First-principles data

| Crystal | Case | Theory | Remark | Maximum coverage before sites run out or added molecules gain over 0.6 eV less than the first [molecules per nm²] |
|---|---|---|---|---|
| a-SiO2 slab with 4.1 surface OH per nm² | inhibitor layer of butylamine (bound by BuNH2 + OH* → C4H10N* + H2O), in-plane cell area 1.45 nm² | HSE06-D3(BJ)//r²SCAN+rVV10 | r2SCAN+rVV10 missed its lab check on layers' densities and losses; one patch of a glass that a learned potential made; the full layer is unfavourable at 200 °C and 100 Pa; the slab has a lower form; this layer may not form | 3.4 |